Calculated properties

Formula & Space group & Functional & Average distance from the Ti site to its first coordination shell [Å] \\
\hline
Ti$_3$Si$_4$ & C2/m, #12 & r²SCAN & 2.757 \\
ordered TiRhAs$_{0.75}$P$_{0.25}$ & Pm, #6 & r²SCAN & 2.876 \\